Calculated properties

Crystal, Case, Method, Remark, q_IAO(C) in the ground state [e]
SiO2 on the polar faces of 4H-SiC (model 4), C atom (bonded to 1 H at 1.09 Å and 3 C at 1.63 to 1.65 Å; bonded to the added H; 0.9 Å into the 4H-SiC from the interface at the Si face (0001) of 4H-SiC) at a regular C-C bond with added 2 H (charge +2; 0.1 Å into the 4H-SiC from the interface at the Si face (0001) of 4H-SiC) in a stack, HSE06, "one small model of the interface; a bond of the stack has broken; the named bond stays whole, and another breaks", -0.09